Formula  Symmetry  Functional  Remark  ΔEf [eV per atom]
CsRb2Au3  P4/mmm  GGA-PBEsol  -  -0.13
CaZn2GaSi  I4mm  r²SCAN  -  -0.40
TiCu3  P4/mmm  HSE  doubtful: it includes the strain energy of another functional's geometry  0.06
TaRhAl  Imma  GAM  -  -0.56
Cs2SnClBr5  I4mm  PET-OMAD-S+D3(BJ) (machine-learned potential)  -  -1.59
Hf2ZrGeO8  C222  r²SCAN  -  -3.19
Cs2K2OAt2  I4/mmm  GGA-PBEsol  -  -1.35
Hg2AgInSe4  I-42m  r²SCAN  -  -0.39
GeSn2Se6  C2/m  optB88-vdW  doubtful: it includes the strain energy of another functional's geometry  -0.19
SrCaAg2P2  P-3m1  TM  -  -0.73
Be2Si2N3Sb  C2  r2SCAN+D3(BJ)  doubtful: it includes the strain energy of another functional's geometry  -0.64
Fe3CoB2  Fmm2  GGA-PBEsol  -  -0.37
BeZnPb2Sb2As2  P1  GGA-PBEsol  -  0.08
H2InIBr4  P1  r2SCAN+D3(BJ)  -  -0.70
CuHg2AlS4  I-4  r²SCAN  -  -0.61
YCuAl  C2/m  vdW-DF2  -  -0.47